orthorhombic Ca6IrAg5 (space group Cmmm)
functional: r²SCAN
electrons per atom (filled shells, Ir 5d): 8.8
band centre from the Fermi level (filled shells, Ir 5d): -1.79 eV
electrons per atom (filled shells, Ag 4d): 9.9
band centre from the Fermi level (filled shells, Ag 4d): -5.13 eV

tetragonal La2RhIn6Sn2 (space group P4/mmm), recoil-free γ-ray resonance absorption by tin-119
functional: r²SCAN
isomer shift against CaSnO3 or SnO2 (Sn): 2.27 mm/s
quadrupole splitting (Sn): -1.49 mm/s
field gradient Vzz (Sn): 18.0 ×10²¹ V/m²
field gradient's asymmetry (Sn): 0.00

hexagonal AmIrIn (space group P-62m), recoil-free γ-ray resonance absorption by iridium-193
functional: r²SCAN
mean isomer shift against Ir metal: 1.27 mm/s

hexagonal Sc3Ni2Ag3 (space group P-62m)
functional: r²SCAN
bulk modulus: 99 GPa

Sc3Zr (space group P63/mmc)
functional: r²SCAN
plasma frequency: 2.82 eV
rms Fermi velocity: 2.54 ×10⁵ m/s
resistivity times mean free path: 17.2 ×10⁻¹⁶ Ω m²
lowest plasma frequency: 2.03 eV
highest plasma frequency: 3.95 eV
resistivity times mean free path along best axis: 9.36 ×10⁻¹⁶ Ω m²

orthorhombic TiMoB2 (space group Amm2)
functional: r²SCAN
bulk modulus: 276 GPa

triclinic CaHg2Cl6 (space group P-1)
functional: HSE
theoretical band gap: 4.0 eV

Rb2NpI4Br2 (space group C2/m)
functional: r²SCAN+U
net moment: 0.0 μB/atom

Fe5CoGe6 (space group P2/m)
functional: r²SCAN
elastic constant (C46): 0.3 GPa

δ-Ga
functional: r²SCAN
colour CIELAB (L*): 95
colour CIELAB (a*): 0.00
colour CIELAB (b*): 0.00
colour CIELAB (C*): 0.00

double perovskite Nd2CoMnO6
functional: r²SCAN+U
mean electron mass: 1.70 m_e

tetragonal YbIrIn5 (space group P4/mmm)
functional: r²SCAN
elastic constant (C11): 139 GPa
elastic constant (C12): 36.0 GPa
elastic constant (C13): 52.5 GPa
elastic constant (C33): 112 GPa
elastic constant (C44): 41.3 GPa
elastic constant (C66): 31.8 GPa

hexagonal ScNi2B (space group P6_222)
functional: r²SCAN
bulk modulus: 169 GPa

YTiRu2 (space group P4/mmm)
functional: r²SCAN
field gradient Vzz (Y): -4.30 ×10²¹ V/m²
field gradient's asymmetry (Y): 0.00
field gradient Vzz (Ti): 0.41 ×10²¹ V/m²
field gradient's asymmetry (Ti): 0.00
quadrupole coupling size (Ti): 2.45 MHz
highest NQR line (Ti): 0.525 MHz

ε-Co3N
functional: r²SCAN
states at the Fermi level: 0.43 per eV per atom

monoclinic Tl2Cu2US4 (space group C2/m)
functional: r²SCAN
hole mass (along b): 0.56 m_e
hole mass (along c): 9.8 m_e